Calculated properties

DFT-PBEsol predicts that molybdenum on the niobium site in NbGe₂ (P3₂12, No. 153) (1 in 9) has a D(E) averaged from about 0.4 eV below to about 0.4 eV above EF of 0.360 states/eV per atom.
DFT-HSE06 gives BaScB2O6 (R-3) a D(E) averaged from about 0.4 eV below to about 0.4 eV above EF of 0.332 states/eV per atom.
r2SCAN+D3(BJ) predicts that aluminum on the vanadium site (site 2 of 2) in SnV₂TaS₈ (P2/m, No. 10) (1 in 4) has a D(E) averaged from about 0.4 eV below to about 0.4 eV above EF of 0.305 states/eV per atom, a spin polarization around the Fermi energy of 75.20 %, a total spin magnetic moment of the cell of 3.977 μ_B and a maximum local spin moment of 1.585 μ_B.
DFT-HSE06 gives silver on the palladium site in Pd₄Sc₅Si₆ (Immm, No. 71) (12.5% Ag) (remark: doubtful: the average over energy may be far from the value at the Fermi level itself, and can even change the other way) a D(E) averaged from about 0.4 eV below to about 0.4 eV above EF of 0.218 states/eV per atom.
DFT-HSE06 gives indium on the tin site in SnGe₂ (I4₁/amd, No. 141) (1 in 10) a D(E) averaged from about 0.4 eV below to about 0.4 eV above EF of 0.144 states/eV per atom.
DFT-r2SCAN gives AlNiCoZrY (Pmm2, No. 25) a D(E) averaged from about 0.4 eV below to about 0.4 eV above EF of 0.878 states/eV per atom.
AM05+SOC predicts that L12 Pd₃Fe has a D(E) averaged from about 0.4 eV below to about 0.4 eV above EF of 1.086 states/eV per atom, a maximum local spin moment of 3.269 μ_B and a maximum on-site orbital magnetic moment (absolute value) of 0.081 μ_B. In the lab, it shows an ordered moment of 2.86 μB (Cu3Au type, for Fe).
AM05 gives AlCu₆Ag₅ (Cm, No. 8) (remark: doubtful) a D(E) averaged from about 0.4 eV below to about 0.4 eV above EF of 0.274 states/eV per atom.
DFT-r2SCAN gives mercury on the aluminum site (site 1 of 2) in Zr₂Al₄C₅ (R3̄m, No. 166) (25% Hg) a D(E) averaged from about 0.4 eV below to about 0.4 eV above EF of 0.192 states/eV per atom.
DFT (LDA) predicts that InPdMg₂ (P4/mmm, No. 123) has a D(E) averaged from about 0.4 eV below to about 0.4 eV above EF of 0.322 states/eV per atom.
DFT-r2SCAN predicts that calcium on the yttrium site (6-fold site) in Ga₂Ni₃Y (P6/mmm, No. 191) (1 in 6) has a D(E) averaged from about 0.4 eV below to about 0.4 eV above EF of 0.511 states/eV per atom.
BEEF-vdW gives a neutral platinum vacancy defect in Cu₂PtRh (P4/mmm, No. 123) (32-atom cell) a D(E) averaged from about 0.4 eV below to about 0.4 eV above EF of 1.331 states/eV per atom.
DFT-r2SCAN gives indium on the tin site (site 1 of 5) in ordered Sn₀.₃₁₂₅Ge₀.₆₈₇₅ (Cm, No. 8) (1 in 15) a D(E) averaged from about 0.4 eV below to about 0.4 eV above EF of 0.077 states/eV per atom.
WC gives a neutral copper-on-aluminum antisite defect in L21 AlCu₂Sc (32-atom cell) a D(E) averaged from about 0.4 eV below to about 0.4 eV above EF of 0.447 states/eV per atom.
rev-vdW-DF2 gives AlZn₃Sr₃ (P1̄, No. 2) a D(E) averaged from about 0.4 eV below to about 0.4 eV above EF of 0.711 states/eV per atom.
optPBE-vdW predicts that a neutral tin vacancy defect in Sn₂CdTe₃ (I4/mmm, No. 139) (30-atom cell) has a D(E) averaged from about 0.4 eV below to about 0.4 eV above EF of 0.308 states/eV per atom.
r2SCAN+SOC predicts that mercury on the gallium site in Ga₂Rh₃La (P6/mmm, No. 191) (16.7% Hg) has a D(E) averaged from about 0.4 eV below to about 0.4 eV above EF of 0.505 states/eV per atom.
DFT-HSE06 predicts that RhCaN (P4/mmm, No. 123) has a D(E) averaged from about 0.4 eV below to about 0.4 eV above EF of 0.274 states/eV per atom.
DFT-HSE06 predicts that oxygen on the nitrogen site in Ni₂CoMgN (P2/m, No. 10) (1 in 6) (remark: doubtful: the cells may be in different spin or electronic states, so their differences needn't come from the stated change) has a D(E) averaged from about 0.4 eV below to about 0.4 eV above EF of 0.138 states/eV per atom, a spin polarization around the Fermi energy of -19.45 %, a total spin magnetic moment of the cell of 11.82 μ_B and a maximum local spin moment of 1.850 μ_B.
LDA (VWN) gives iron on the platinum site (site 1 of 3) in ZnPt₅Co₄ (P4/mmm, No. 123) (20% Fe) a D(E) averaged from about 0.4 eV below to about 0.4 eV above EF of 1.031 states/eV per atom, a spin polarization around the Fermi energy of -48.32 %, a total spin magnetic moment of the cell of 10.89 μ_B and a maximum local spin moment of 2.636 μ_B.
DFT-r2SCAN predicts that copper on the cobalt site in CoFeMn₂N₄ (I4̄, No. 82) (1 in 4) has a D(E) averaged from about 0.4 eV below to about 0.4 eV above EF of 0.662 states/eV per atom.
DFT-HSE06 predicts that a neutral manganese vacancy defect (4-fold site) in Mn₃Y₃S₈ (R3̄m, No. 166) (28-atom cell) (remark: not the ground state) has a D(E) averaged from about 0.4 eV below to about 0.4 eV above EF of 0.126 states/eV per atom, a spin polarization around the Fermi energy of 95.11 %, a total spin magnetic moment of the cell of 21 μ_B and a maximum local spin moment of 4.364 μ_B.
DFT-r2SCAN predicts that sodium on the niobium site in Nb₂C (P3̄m1, No. 164) (1 in 18) has a D(E) averaged from about 0.4 eV below to about 0.4 eV above EF of 0.454 states/eV per atom.
SOGGA predicts that a neutral cobalt vacancy defect (site 3 of 5) in Co₁₀HfLa (Pmmm, No. 47) (24-atom cell) has a D(E) averaged from about 0.4 eV below to about 0.4 eV above EF of 1.347 states/eV per atom, a spin polarization around the Fermi energy of -64.84 %, a total spin magnetic moment of the cell of 25.09 μ_B and a maximum local spin moment of 1.538 μ_B.